Crystal; Space group; System; Method; ²⁷Al quadrupolar coupling constant [MHz]; Spin density integrated over the atom's Voronoi cell [electrons]
alpha-Al₂O₃; R3̄c; Rh interstitial (Rhᵢ), charge +2, spin 1/2, about Ci symmetry, nucleus: Al with 6 O at 1.80 to 2.09 Å and 1 Rh at 2.27 Å, 2.27 Å from the atom with the most spin, mean of 2 alike; DD-PBE0 on HSE06 geometries; -2.97; -0.005